Relaxed structures from a DFT study of these cases:
- a Si vacancy with added H near the interface of Si4O5N2 on Si(001)
- a Si vacancy near the interface of Si4O5N2 on Si(001)

They can include metastable forms and reference structures, such as a clean host or a free molecule. Learned potentials proposed many of the starting structures, and made any amorphous part.

A periodic cell (H7N22O54Si153, charge -3), relaxed in r2SCAN:
236
Lattice="11.5491 0 0 0 11.5491 0 -0.5436 -0.5228 28.8671" pbc="T T T"
O 10.909 7.291 0.156
O 0.396 11.341 0.277
O 3.294 11.307 0.303
Si 10.301 11.413 0.502
Si 9.296 3.833 0.57
O 5.139 6.02 0.586
Si 4.562 7.531 0.649
Si 4.936 11.246 0.629
Si 2.192 3.555 0.661
Si 5.192 3.28 0.836
Si 9.467 7.446 1.01
Si 2.266 7.582 1.024
Si 1.841 11.343 1.115
Si 9.552 1.778 1.807
O 5.559 8.076 1.813
Si 5.465 5.236 2.04
Si 1.782 5.518 2.029
Si 9.547 9.579 1.966
Si 5.473 1.448 2.134
Si 1.829 1.817 2.228
Si 9.371 5.509 2.225
Si 5.531 9.66 2.29
Si 1.81 9.421 2.384
Si 7.571 1.713 3.261
Si 11.344 1.846 3.409
Si 7.381 5.602 3.417
Si 11.391 5.553 3.436
Si 7.609 9.645 3.398
Si 3.642 5.552 3.512
Si 11.331 9.45 3.525
Si 3.685 1.718 3.636
Si 3.683 9.56 3.743
Si 7.479 3.643 4.735
Si 7.489 7.603 4.719
Si 7.572 -0.07 4.828
Si 11.339 7.493 4.829
Si 11.349 11.443 4.798
Si 3.684 3.679 4.927
Si 11.36 3.69 4.861
Si 3.686 7.507 4.885
Si 3.631 11.441 5.061
Si 9.46 -0.11 6.212
Si 1.723 3.679 6.244
Si 5.635 3.67 6.226
Si 9.395 3.689 6.159
Si 1.721 7.531 6.2
Si 9.393 7.528 6.158
Si 5.628 7.553 6.2
Si 5.646 11.422 6.237
Si 1.656 11.43 6.269
Si 9.4 5.608 7.537
Si 9.42 9.477 7.538
Si 1.703 1.782 7.627
Si 5.614 1.767 7.609
Si 9.43 1.797 7.581
Si 1.726 5.622 7.589
Si 5.638 5.62 7.568
Si 1.696 9.47 7.554
Si 5.599 9.478 7.573
Si 3.663 1.752 8.935
Si 3.681 5.639 8.929
Si 11.328 5.625 8.929
Si 3.632 9.493 8.901
Si 7.516 9.486 8.945
Si 11.338 9.481 8.924
Si 7.517 1.749 8.977
Si 11.336 1.776 8.971
Si 7.528 5.637 8.964
Si -0.187 -0.158 10.33
Si 3.638 -0.158 10.303
Si -0.182 3.694 10.311
Si 3.673 3.683 10.274
Si 7.503 3.689 10.295
Si 3.643 7.585 10.28
Si 7.476 7.576 10.318
Si 11.346 7.571 10.282
Si 7.475 -0.166 10.373
Si 9.426 3.644 11.636
Si 9.432 7.627 11.644
Si 5.519 -0.204 11.719
Si 9.436 -0.185 11.7
Si 1.765 3.652 11.664
Si 5.58 3.716 11.657
Si 1.708 7.612 11.653
Si 5.54 7.778 11.668
Si 1.743 11.323 11.705
Si 5.512 5.762 12.841
Si 1.74 5.621 12.948
Si 9.457 5.625 12.855
Si 5.537 1.764 13.014
Si 1.774 1.724 13.07
Si 9.443 1.743 13.06
Si 2.047 9.445 13.11
Si 9.428 9.49 13.143
Si 5.227 9.586 13.292
Si 7.486 5.787 14.06
Si -0.221 5.441 14.253
Si 3.671 5.737 14.319
Si -0.048 9.42 14.311
Si -0.171 1.675 14.439
Si 7.47 1.712 14.371
Si 3.693 1.78 14.493
Si 7.429 9.649 14.463
Si 7.317 3.846 15.279
Si -0.117 7.387 15.509
Si 3.87 -0.266 15.645
Si 7.491 7.586 15.591
Si 3.589 3.83 15.717
H 3.65 8.855 15.661
Si -0.115 -0.282 15.804
Si -0.276 3.588 15.82
Si 7.617 -0.031 16.047
Si 3.704 7.397 16.027
Si 9.061 3.86 16.738
Si 9.474 7.102 16.738
Si 5.612 4.427 16.794
Si 1.896 0.138 16.928
H 1.816 1.64 17.006
Si 1.633 6.817 16.968
Si 5.78 6.763 16.968
Si 1.676 4.35 17.051
Si 5.544 -0.006 17.259
Si 9.705 -0.047 17.429
N 9.29 5.437 17.398
O 8.313 2.785 17.814
O 5.366 10.142 18.213
O 1.316 7.807 18.266
O 6.031 3.949 18.358
N 9.767 7.641 18.401
O 10.25 1.114 18.518
N 5.674 1.339 18.475
O 6.292 6.941 18.535
O 9.485 10.254 18.47
Si 6.903 2.604 18.619
O 1.988 3.707 18.552
Si 9.709 6.016 18.921
Si 1.862 -0.057 19.287
Si 9.396 8.946 19.401
O 11.136 5.454 19.463
Si 4.432 9.947 19.532
O 3.412 8.671 19.55
N 3.563 -0.102 19.655
Si 1.804 8.374 19.682
Si 4.553 1.313 19.8
N 1.055 1.482 19.93
Si 7.156 7.06 19.884
Si 10.881 1.318 20.004
Si 1.928 3.029 20.017
N 7.812 8.665 20.016
N 1.191 9.994 20.037
O 7.408 2.341 20.14
N 8.506 5.926 20.123
N 3.487 2.527 20.586
O 1.371 7.104 20.712
O 7.556 -0.302 20.825
Si 0.459 5.702 20.81
O 10.376 9.03 20.759
O 5.409 9.688 20.809
O 10.615 0.006 20.914
O 10.163 2.498 20.882
O 1.329 4.291 20.977
H 6.187 6.84 20.961
Si 7.011 9.74 21.055
Si 7.047 1.189 21.24
Si -0.093 10.201 21.153
N 5.37 1.159 21.378
Si 9.028 5.638 21.717
N 10.759 5.861 22.032
H 2.888 0.531 22.11
Si 3.873 1.614 22.073
Si 9.266 2.662 22.241
O 8.642 4.15 22.228
O 8.013 1.644 22.463
O 8.116 6.672 22.58
O 7.31 9.258 22.599
O 0.542 10.368 22.663
Si 7.234 7.805 23.305
O 5.645 7.408 23.37
O 10.189 2.442 23.55
O 3.937 2.055 23.655
H 1.297 4.77 23.712
Si 10.96 6.154 23.712
O 10.793 7.741 24.067
Si 1.009 10.886 24.146
H 7.077 4.384 24.331
N 0.862 5.459 24.311
O 3.228 8.078 24.333
O 2.515 -0.073 24.379
O 9.659 5.529 24.477
O 0.058 0.548 24.631
Si 4.711 7.504 24.686
Si 3.579 1.043 24.913
Si 10.49 1.668 24.929
N 7.833 7.748 24.917
N 0.878 9.478 25.116
N 7.112 4.949 25.168
Si 8.386 6.087 25.315
Si 10.904 8.752 25.335
O 4.913 0.271 25.42
O 4.602 6.021 25.375
O 9.788 9.914 25.427
Si 2.196 8.497 25.536
O 9.209 0.92 25.588
N 5.375 8.617 25.817
O 10.999 2.782 25.974
Si 1.348 5.545 25.965
Si 7.057 8.83 26.029
N 7.27 10.553 26.019
O 3.029 1.948 26.139
Si 5.736 5.138 26.17
O 1.813 7.074 26.216
Si 8.899 11.017 26.239
O 2.479 4.468 26.391
O 2.959 9.382 26.639
Si 5.927 -0.085 26.656
O 10.882 7.912 26.713
N 5.097 3.668 26.793
N 8.866 6.159 26.941
Si 3.401 3.284 27.021
N 0.001 5.254 27.002
Si 4.449 9.098 27.171
O 6.485 1.295 27.3
Si -0.397 3.612 27.348
O 6.295 6.033 27.414
Si 10.456 6.51 27.423
O 7.45 8.381 27.546
O 9.227 11.012 27.828
Si 6.074 2.748 27.938
N 5.095 10.532 27.878
Si 7.627 6.796 27.954
O 0.729 2.834 28.191
O 4.357 7.872 28.2
O 9.885 3.589 28.314
O 7.436 3.443 28.46
H 1.206 7.301 28.533
N 3.188 2.986 28.73

A periodic cell (H7N22O54Si153, charge -2, net moment 1 μB), relaxed in r2SCAN:
236
Lattice="11.5491 0 0 0 11.5491 0 -0.5436 -0.5228 28.8671" pbc="T T T"
O 10.914 7.296 0.157
O 3.297 11.328 0.316
O 0.393 11.358 0.297
Si 10.297 11.424 0.503
Si 9.302 3.844 0.568
O 5.135 6.029 0.589
Si 4.94 11.254 0.624
Si 2.195 3.562 0.654
Si 4.565 7.543 0.651
Si 5.193 3.285 0.829
Si 9.471 7.454 1.004
Si 2.266 7.6 1.019
Si 1.842 11.359 1.123
Si 9.556 1.794 1.816
O 5.552 8.081 1.829
Si 5.462 5.243 2.037
Si 1.787 5.533 2.021
Si 9.547 9.586 1.965
Si 5.475 1.459 2.136
Si 1.831 1.835 2.236
Si 9.374 5.521 2.226
Si 5.526 9.67 2.29
Si 1.81 9.434 2.385
Si 7.572 1.728 3.268
Si 11.346 1.869 3.421
Si 7.381 5.614 3.414
Si 11.397 5.568 3.432
Si 7.607 9.661 3.397
Si 3.641 5.567 3.51
Si 11.33 9.468 3.525
Si 3.688 1.732 3.639
Si 3.681 9.574 3.746
Si 7.476 3.66 4.735
Si 7.484 7.617 4.712
Si 7.568 -0.056 4.828
Si 11.341 7.509 4.822
Si 11.347 11.461 4.8
Si 3.685 3.696 4.925
Si 11.365 3.717 4.87
Si 3.686 7.521 4.882
Si 3.628 11.456 5.062
Si 9.39 7.545 6.148
Si 5.643 -0.11 6.238
Si 9.456 -0.088 6.212
Si 5.629 3.688 6.228
Si 9.39 3.719 6.161
Si 1.722 7.546 6.198
Si 5.626 7.567 6.198
Si 1.654 -0.099 6.27
Si 1.733 3.698 6.252
Si 9.412 9.491 7.527
Si 1.711 1.798 7.634
Si 5.611 1.784 7.609
Si 9.427 1.824 7.58
Si 1.731 5.645 7.598
Si 5.631 5.641 7.573
Si 9.378 5.64 7.55
Si 1.693 9.487 7.55
Si 5.598 9.494 7.571
Si 3.67 1.772 8.947
Si 11.318 5.627 8.919
Si 3.685 5.664 8.947
Si 3.63 9.512 8.895
Si 7.51 9.505 8.943
Si 11.331 9.495 8.907
Si 7.516 1.79 8.968
Si 11.338 1.808 8.966
Si 7.504 5.675 8.987
Si 3.663 -0.15 10.31
Si 7.491 -0.133 10.339
Si 11.339 -0.138 10.302
Si -0.178 3.713 10.326
Si 3.679 3.704 10.287
Si 7.498 3.72 10.302
Si 3.648 7.625 10.3
Si 11.303 7.575 10.251
Si 7.431 7.622 10.352
Si 9.423 3.659 11.637
Si 1.671 7.528 11.605
Si 9.407 7.617 11.638
Si 9.43 -0.156 11.69
Si 1.727 -0.138 11.658
Si 5.561 -0.141 11.716
Si 1.777 3.677 11.681
Si 5.582 3.772 11.673
Si 5.502 7.831 11.758
Si 9.449 5.629 12.866
Si 5.475 5.794 12.898
Si 1.632 9.451 12.948
Si 5.558 1.815 13.011
Si 1.768 5.616 13.007
Si 1.782 1.752 13.088
Si 9.448 1.758 13.062
Si 9.376 9.495 13.098
Si 5.38 9.727 13.374
H 2.861 9.366 13.788
Si 7.479 5.805 14.066
Si -0.228 5.437 14.254
Si -0.169 1.689 14.441
Si 7.483 1.732 14.377
Si 3.672 5.823 14.43
Si -0.213 9.396 14.392
Si 3.719 1.777 14.487
Si 7.484 9.641 14.531
Si 7.316 3.863 15.285
Si -0.093 7.348 15.548
Si 7.487 7.562 15.638
Si 3.946 11.215 15.596
Si 3.604 3.83 15.721
Si -0.112 -0.265 15.807
Si -0.26 3.592 15.832
Si 3.737 7.725 15.934
Si 7.664 -0.013 16.058
Si 9.068 3.854 16.731
Si 5.612 4.44 16.801
Si 9.488 7.082 16.757
Si 1.939 0.021 16.895
H 1.959 1.529 16.936
Si 1.772 6.856 16.918
Si 5.697 6.788 16.971
Si 1.704 4.37 17.052
Si 5.601 -0.059 17.269
Si 9.724 -0.058 17.447
N 9.295 5.42 17.405
O 8.313 2.758 17.777
O 5.41 10.113 18.226
O 1.356 7.768 18.253
N 5.667 1.323 18.428
O 6.039 3.936 18.355
N 9.787 7.621 18.412
O 10.249 1.107 18.52
O 2 3.68 18.535
O 6.273 6.934 18.531
O 9.5 10.229 18.461
Si 6.906 2.586 18.591
Si 9.715 5.995 18.931
Si 1.877 -0.099 19.272
Si 9.405 8.925 19.407
O 11.136 5.419 19.466
Si 4.45 9.917 19.535
N 3.579 -0.13 19.624
O 3.431 8.645 19.56
Si 1.822 8.339 19.672
Si 4.558 1.292 19.776
N 1.072 1.448 19.893
Si 7.148 7.044 19.875
Si 10.898 1.3 20.003
Si 1.939 3.004 19.999
N 7.818 8.647 20.007
N 1.2 9.963 20.025
O 7.422 2.303 20.101
N 8.502 5.912 20.122
N 3.496 2.499 20.567
O 1.377 7.076 20.703
O 7.574 -0.324 20.808
Si 0.465 5.675 20.806
O 10.383 9.016 20.763
O 5.421 9.675 20.817
O 10.633 -0.014 20.905
O 10.187 2.482 20.881
O 1.335 4.259 20.964
H 6.189 6.83 20.962
Si 7.026 9.722 21.052
Si -0.077 10.18 21.15
Si 7.064 1.167 21.218
N 5.385 1.14 21.346
Si 9.031 5.625 21.715
N 10.765 5.847 22.03
H 2.916 0.498 22.093
Si 3.891 1.591 22.055
Si 9.279 2.65 22.234
O 8.649 4.134 22.218
O 8.025 1.629 22.441
O 8.121 6.656 22.585
O 7.331 9.247 22.595
O 0.561 10.357 22.656
Si 7.243 7.796 23.305
O 5.652 7.41 23.371
O 10.193 2.436 23.548
O 3.953 2.039 23.635
H 1.317 4.784 23.709
Si 10.965 6.151 23.709
O 10.796 7.739 24.064
Si 1.018 10.88 24.141
H 7.079 4.383 24.333
N 0.867 5.46 24.312
O 3.234 8.08 24.335
O 2.523 -0.076 24.374
O 9.667 5.524 24.481
O 0.064 0.541 24.622
Si 4.717 7.507 24.685
Si 3.589 1.04 24.902
Si 10.499 1.663 24.925
N 7.839 7.745 24.918
N 0.883 9.476 25.115
N 7.118 4.947 25.171
Si 8.393 6.084 25.314
Si 10.909 8.749 25.332
O 4.922 0.272 25.419
O 4.607 6.024 25.377
O 9.793 9.911 25.434
Si 2.201 8.497 25.538
O 9.218 0.921 25.592
N 5.382 8.62 25.818
O 11.01 2.778 25.971
Si 1.352 5.547 25.964
Si 7.064 8.831 26.026
N 7.276 10.555 26.021
O 3.039 1.952 26.125
Si 5.741 5.142 26.169
O 1.82 7.074 26.222
Si 8.906 11.018 26.238
O 2.482 4.469 26.393
O 2.963 9.381 26.645
Si 5.934 -0.08 26.653
O 10.887 7.91 26.711
N 5.101 3.671 26.794
N 8.87 6.157 26.944
Si 3.406 3.284 27.011
N 0.006 5.253 27.004
Si 4.456 9.103 27.169
O 6.492 1.298 27.304
Si -0.394 3.612 27.341
O 6.297 6.033 27.419
Si 10.46 6.51 27.422
O 7.455 8.383 27.547
O 9.227 11.019 27.832
Si 6.079 2.752 27.933
Si 7.629 6.799 27.949
N 5.098 10.54 27.879
O 0.724 2.832 28.195
O 4.371 7.886 28.211
O 9.887 3.591 28.311
O 7.434 3.449 28.473
H 1.205 7.323 28.53
N 3.189 2.986 28.725

A periodic cell (H7N22O54Si153, charge -2, net moment 1 μB), relaxed in r2SCAN:
236
Lattice="11.5491 0 0 0 11.5491 0 -0.5436 -0.5228 28.8671" pbc="T T T"
O 10.911 7.295 0.159
O 0.393 11.347 0.291
O 3.298 11.316 0.312
Si 10.298 11.416 0.499
Si 2.194 3.558 0.649
Si 9.299 3.84 0.567
O 5.137 6.025 0.583
Si 4.565 7.537 0.648
Si 4.941 11.251 0.624
Si 5.194 3.283 0.826
Si 9.468 7.449 1.006
Si 2.268 7.592 1.016
Si 1.843 11.35 1.117
Si 9.557 1.786 1.808
O 5.558 8.076 1.821
Si 5.465 5.24 2.033
Si 1.789 5.525 2.017
Si 9.548 9.581 1.964
Si 5.479 1.455 2.129
Si 1.835 1.826 2.225
Si 9.374 5.514 2.225
Si 5.531 9.663 2.287
Si 1.813 9.426 2.382
Si 7.576 1.718 3.26
Si 11.351 1.857 3.407
Si 7.382 5.606 3.411
Si 11.4 5.559 3.424
Si 7.611 9.653 3.396
Si 3.644 5.559 3.504
Si 11.334 9.457 3.52
Si 3.691 1.722 3.63
Si 3.686 9.564 3.742
Si 7.481 3.65 4.726
Si 7.493 7.606 4.709
Si 7.578 -0.063 4.824
Si 11.352 7.497 4.815
Si 11.359 11.451 4.789
Si 3.691 3.685 4.916
Si 11.374 3.702 4.852
Si 3.693 7.51 4.878
Si 3.637 11.448 5.055
Si 9.402 3.702 6.139
Si 9.403 7.528 6.141
Si 9.473 -0.098 6.2
Si 1.737 3.683 6.238
Si 5.634 3.673 6.219
Si 1.73 7.533 6.195
Si 5.635 7.554 6.191
Si 5.652 11.431 6.23
Si 1.664 -0.112 6.263
Si 9.417 5.612 7.531
Si 1.703 9.475 7.546
Si 9.447 9.48 7.51
Si 1.713 1.787 7.622
Si 5.614 1.773 7.606
Si 9.45 1.817 7.564
Si 1.736 5.624 7.585
Si 5.638 5.625 7.564
Si 5.611 9.483 7.558
Si 3.666 1.756 8.939
Si 7.537 1.779 8.942
Si 3.684 5.64 8.932
Si 7.538 5.617 8.944
Si 11.342 5.627 8.928
Si 3.645 9.499 8.883
Si 7.54 9.491 8.907
Si 11.351 9.485 8.916
Si 11.348 1.793 8.963
Si 3.63 -0.166 10.301
Si -0.173 -0.144 10.308
Si 7.537 -0.143 10.302
Si -0.165 3.702 10.318
Si 3.673 3.684 10.283
Si 7.508 3.687 10.305
Si -0.163 7.575 10.276
Si 3.635 7.602 10.273
Si 7.549 7.568 10.262
Si 5.58 -0.136 11.622
Si 9.438 3.647 11.633
Si 5.603 7.648 11.57
Si 9.469 7.611 11.63
Si 9.457 -0.164 11.684
Si 1.778 3.671 11.689
Si 5.576 3.699 11.672
Si 1.723 7.638 11.691
Si 1.731 11.321 11.712
Si 9.479 5.622 12.856
Si 5.506 5.729 12.881
Si 5.539 1.744 13.035
Si 1.774 5.641 12.979
Si 5.688 9.531 13.014
Si 1.766 1.721 13.07
Si 9.448 1.752 13.062
Si 9.454 9.49 13.1
Si 1.953 9.48 13.166
H 4.367 9.456 13.704
Si 7.507 5.784 14.051
Si -0.205 5.452 14.259
Si -0.096 9.416 14.334
Si -0.174 1.69 14.448
Si 7.475 1.721 14.378
Si 3.683 5.819 14.392
Si 3.674 1.703 14.502
Si 7.544 9.616 14.514
Si 7.316 3.857 15.287
Si -0.107 7.385 15.53
Si 7.493 7.545 15.615
Si 3.602 3.817 15.71
Si -0.167 -0.273 15.804
Si -0.262 3.605 15.83
Si 3.75 11.21 15.786
Si 3.732 7.703 15.959
Si 7.598 -0.02 16.057
Si 9.064 3.857 16.741
Si 5.6 4.447 16.793
Si 9.486 7.091 16.756
Si 1.727 6.892 16.928
Si 1.796 0.147 16.99
H 1.751 1.649 17.021
Si 5.711 6.801 16.971
Si 1.707 4.382 17.054
Si 5.533 -0.053 17.301
N 9.289 5.429 17.407
Si 9.68 -0.05 17.451
O 8.301 2.768 17.794
O 6.028 3.951 18.348
O 1.34 7.806 18.265
O 5.398 10.122 18.276
N 9.762 7.635 18.415
O 10.234 1.109 18.525
N 5.651 1.338 18.451
O 6.288 6.941 18.524
O 9.461 10.242 18.472
Si 6.89 2.599 18.605
O 1.985 3.712 18.551
Si 9.7 6.008 18.935
Si 1.843 -0.062 19.328
Si 9.377 8.937 19.415
O 11.127 5.442 19.468
N 3.553 -0.111 19.649
O 3.409 8.663 19.59
Si 4.426 9.936 19.575
Si 1.8 8.366 19.693
Si 4.538 1.312 19.793
N 1.042 1.485 19.945
Si 7.137 7.051 19.885
Si 10.867 1.319 20.016
Si 1.919 3.033 20.018
N 7.793 8.657 20.025
O 7.397 2.325 20.12
N 8.491 5.919 20.128
N 1.179 9.986 20.056
N 3.479 2.523 20.579
O 1.355 7.1 20.715
O 7.548 -0.309 20.821
Si 0.448 5.698 20.814
O 10.357 9.029 20.77
O 10.603 0.002 20.916
O 10.146 2.5 20.884
O 5.397 9.688 20.857
O 1.323 4.289 20.98
H 6.165 6.824 20.957
Si 7.006 9.735 21.072
Si 7.039 1.183 21.232
Si -0.11 10.196 21.168
N 5.361 1.156 21.363
Si 9.017 5.635 21.723
N 10.749 5.858 22.035
H 2.885 0.529 22.104
Si 3.869 1.613 22.069
Si 9.253 2.662 22.246
O 8.629 4.149 22.236
O 7.998 1.644 22.457
O 8.109 6.672 22.584
O 7.324 9.263 22.613
O 0.525 10.373 22.674
Si 7.236 7.808 23.314
O 5.646 7.418 23.372
O 10.18 2.437 23.549
O 3.938 2.053 23.649
H 1.305 4.784 23.709
Si 10.957 6.157 23.714
O 10.789 7.744 24.067
Si 1.004 10.889 24.154
H 7.077 4.385 24.332
N 0.861 5.464 24.312
O 3.227 8.085 24.335
O 2.512 -0.071 24.377
O 9.659 5.529 24.483
O 0.058 0.554 24.642
Si 4.709 7.511 24.686
Si 3.578 1.043 24.909
Si 10.485 1.671 24.931
N 7.833 7.747 24.925
N 0.876 9.481 25.121
N 7.111 4.95 25.17
Si 8.386 6.087 25.319
Si 10.902 8.754 25.335
O 4.912 0.273 25.419
O 4.601 6.027 25.375
O 9.787 9.917 25.429
Si 2.195 8.502 25.539
O 9.204 0.925 25.594
N 5.375 8.621 25.819
O 10.99 2.791 25.973
Si 1.349 5.551 25.963
Si 7.057 8.832 26.033
N 7.27 10.555 26.021
O 3.03 1.951 26.135
Si 5.734 5.144 26.167
O 1.814 7.078 26.221
Si 8.898 11.019 26.238
O 2.479 4.472 26.392
O 2.957 9.386 26.645
Si 5.927 -0.08 26.651
O 10.879 7.915 26.714
N 5.097 3.672 26.791
N 8.866 6.158 26.947
Si 3.402 3.287 27.013
N 0.003 5.258 27.005
Si 4.449 9.104 27.169
O 6.487 1.298 27.299
Si -0.397 3.618 27.344
O 6.292 6.034 27.417
Si 10.456 6.513 27.423
O 7.448 8.384 27.552
O 9.225 11.015 27.829
Si 6.077 2.753 27.929
N 5.096 10.539 27.878
Si 7.624 6.798 27.952
O 0.727 2.833 28.187
O 4.363 7.885 28.208
O 9.892 3.599 28.322
O 7.436 3.445 28.465
H 1.206 7.316 28.528
N 3.19 2.987 28.725

A periodic cell (H7N22O54Si153, charge -2, net moment 1 μB), relaxed in r2SCAN:
236
Lattice="11.5491 0 0 0 11.5491 0 -0.5436 -0.5228 28.8671" pbc="T T T"
O 10.903 7.298 0.16
O 0.381 11.348 0.291
O 3.285 11.318 0.311
Si 10.285 11.419 0.495
Si 2.189 3.55 0.645
Si 9.292 3.841 0.583
O 5.124 6.019 0.586
Si 4.551 7.531 0.649
Si 4.928 11.243 0.625
Si 5.193 3.277 0.83
Si 9.458 7.447 1.006
Si 2.252 7.591 1.018
Si 1.83 11.349 1.118
Si 9.543 1.784 1.818
O 5.538 8.072 1.826
Si 5.45 5.235 2.038
Si 1.771 5.52 2.013
Si 9.53 9.582 1.962
Si 5.464 1.448 2.136
Si 1.817 1.825 2.231
Si 9.353 5.518 2.234
Si 5.511 9.659 2.291
Si 1.796 9.426 2.384
Si 7.559 1.717 3.27
Si 11.332 1.856 3.422
Si 7.361 5.609 3.419
Si 11.382 5.555 3.429
Si 7.591 9.652 3.396
Si 3.624 5.556 3.504
Si 11.315 9.458 3.521
Si 3.674 1.723 3.636
Si 3.666 9.565 3.747
Si 7.459 3.651 4.735
Si 7.468 7.609 4.713
Si 7.553 -0.068 4.83
Si 11.33 7.496 4.816
Si 11.333 11.447 4.803
Si 3.665 3.687 4.921
Si 11.344 3.706 4.87
Si 3.672 7.509 4.879
Si 3.614 11.448 5.063
Si 9.379 7.525 6.141
Si 9.441 -0.109 6.215
Si 5.608 3.684 6.224
Si 9.368 3.705 6.165
Si 1.709 7.534 6.194
Si 5.611 7.559 6.198
Si 5.628 11.432 6.241
Si 1.641 -0.113 6.273
Si 1.713 3.688 6.25
Si 9.41 9.462 7.523
Si 1.683 1.79 7.632
Si 5.582 1.784 7.606
Si 9.402 1.806 7.579
Si 1.713 5.634 7.596
Si 5.613 5.633 7.573
Si 9.37 5.628 7.553
Si 1.685 9.47 7.55
Si 5.584 9.483 7.572
Si 3.64 1.759 8.944
Si 11.31 5.627 8.928
Si 3.665 5.658 8.946
Si 3.62 9.495 8.9
Si 7.507 9.478 8.933
Si 11.325 9.466 8.91
Si 7.485 1.783 8.965
Si 11.308 1.78 8.965
Si 7.49 5.664 8.983
Si 3.615 -0.162 10.305
Si 7.473 -0.154 10.314
Si 11.338 -0.169 10.297
Si 3.652 3.695 10.279
Si 7.489 3.715 10.305
Si 11.343 3.697 10.308
Si 3.614 7.608 10.311
Si 11.333 7.566 10.284
Si 7.426 7.602 10.36
Si 9.41 7.634 11.633
Si 9.409 -0.142 11.655
Si 1.741 3.645 11.661
Si 5.561 3.739 11.66
Si 9.415 3.68 11.651
Si 1.682 7.609 11.687
Si 1.701 11.293 11.684
Si 5.534 11.335 11.674
Si 5.477 7.794 11.757
Si 5.618 1.741 12.939
Si 9.46 5.661 12.887
Si 5.476 5.757 12.909
Si 1.777 1.69 13.03
Si 1.726 5.596 12.966
Si 9.49 1.765 13.05
Si 1.924 9.451 13.147
Si 9.328 9.531 13.065
Si 5.269 9.672 13.363
Si 7.476 5.791 14.081
Si -0.202 9.512 14.224
Si 3.766 1.559 14.338
Si 7.521 1.682 14.339
Si -0.208 5.515 14.294
Si 3.628 5.51 14.366
Si -0.122 1.748 14.456
Si 7.415 9.635 14.497
Si 7.469 3.807 15.242
Si 11.237 7.528 15.446
Si 3.804 3.498 15.601
Si 7.318 7.563 15.636
Si 3.931 11.153 15.619
Si -0.112 -0.232 15.777
Si -0.109 3.688 15.852
Si 7.662 -0.036 16.041
H 2.037 9.338 16.358
Si 3.267 6.44 16.521
Si 9.181 3.858 16.746
Si 5.742 4.303 16.725
Si 1.572 7.975 16.724
Si 9.342 7.127 16.76
Si 1.927 0.079 16.898
H 1.972 1.589 16.948
Si 2.091 4.242 16.97
Si 5.621 6.623 17.035
Si 5.605 -0.06 17.256
Si 9.738 -0.036 17.431
N 9.282 5.45 17.391
O 8.399 2.76 17.778
O 5.4 10.101 18.207
O 6.105 3.876 18.314
O 1.129 8.021 18.311
N 5.725 1.299 18.439
N 9.724 7.654 18.396
O 10.296 1.119 18.508
O 2.161 3.697 18.527
O 6.274 6.832 18.544
O 9.472 10.267 18.46
Si 6.988 2.542 18.582
Si 9.723 6.028 18.914
Si 1.886 -0.034 19.292
O 11.159 5.482 19.433
Si 9.374 8.962 19.402
O 3.379 8.692 19.5
Si 4.435 9.941 19.513
N 3.598 -0.09 19.609
Si 1.768 8.448 19.714
Si 4.603 1.31 19.78
N 1.096 1.517 19.895
Si 7.155 7.018 19.883
Si 10.92 1.361 19.993
Si 2.002 3.047 19.997
N 7.789 8.638 20
O 7.493 2.267 20.093
N 8.524 5.908 20.12
N 1.22 10.071 20.122
N 3.541 2.517 20.587
O 1.373 7.136 20.689
O 10.369 9.083 20.744
O 7.579 -0.353 20.821
Si 0.479 5.72 20.783
O 5.391 9.671 20.802
O 10.622 0.069 20.919
O 10.214 2.551 20.865
O 1.374 4.319 20.918
H 6.195 6.809 20.97
Si 6.995 9.705 21.053
Si 7.104 1.15 21.221
Si -0.111 10.256 21.181
N 5.426 1.151 21.35
Si 9.048 5.626 21.715
N 10.783 5.857 22.02
H 2.965 0.487 22.087
Si 3.929 1.59 22.063
Si 9.309 2.662 22.23
O 8.661 4.14 22.231
O 8.072 1.62 22.434
O 8.129 6.661 22.573
O 7.298 9.232 22.594
O 0.474 10.404 22.707
Si 7.236 7.781 23.305
O 5.648 7.382 23.372
O 10.23 2.428 23.538
O 3.973 2.034 23.642
H 1.324 4.78 23.717
Si 10.975 6.152 23.707
O 10.806 7.739 24.062
Si 0.998 10.899 24.178
H 7.082 4.373 24.331
N 0.871 5.456 24.317
O 3.231 8.069 24.335
O 2.514 -0.069 24.366
O 9.671 5.527 24.469
O 0.074 0.564 24.707
Si 4.712 7.491 24.687
Si 3.588 1.036 24.904
Si 10.482 1.674 24.939
N 7.839 7.736 24.914
N 0.882 9.478 25.127
N 7.119 4.94 25.167
Si 8.397 6.076 25.312
Si 10.907 8.75 25.332
O 4.911 0.256 25.423
O 4.603 6.008 25.378
O 9.79 9.913 25.423
Si 2.2 8.496 25.538
O 9.19 0.918 25.566
N 5.38 8.604 25.816
O 10.939 2.805 25.989
Si 1.353 5.547 25.971
Si 7.061 8.82 26.024
N 7.269 10.543 26.017
O 3.035 1.951 26.122
Si 5.742 5.129 26.167
O 1.817 7.075 26.225
Si 8.896 11.017 26.227
O 2.483 4.468 26.398
O 2.967 9.382 26.639
Si 5.927 -0.095 26.656
O 10.878 7.912 26.712
N 5.102 3.659 26.793
N 8.871 6.148 26.941
Si 3.405 3.279 27.013
N 0.007 5.259 27.012
Si 4.455 9.09 27.169
O 6.484 1.284 27.303
Si -0.404 3.623 27.359
O 6.296 6.021 27.417
Si 10.457 6.513 27.426
O 7.455 8.373 27.542
O 9.223 11.027 27.819
Si 6.081 2.741 27.933
Si 7.628 6.788 27.947
N 5.097 10.525 27.882
O 0.732 2.824 28.172
O 4.36 7.869 28.205
O 9.911 3.622 28.37
O 7.448 3.429 28.451
H 1.194 7.321 28.529
N 3.189 2.976 28.725
